First-principles data

HLE16 gives AgZnAsO$_{4}$ in I-4 an ε$_{∞}$ (isotropic average) of 2.745, an orientationally averaged refractive index in the long-wavelength limit of 1.657 and a birefringence (n$_{e}$ − n$_{o}$) of -0.046.
PET-OMat-S (machine-learned potential) predicts that Ca$_{2}$Mg$_{3}$Pd$_{2}$ in C2/m (-1% biaxial strain in the (001) plane) has a lowest zone-center optical phonon frequency (negative if imaginary) of 73.95 1/cm.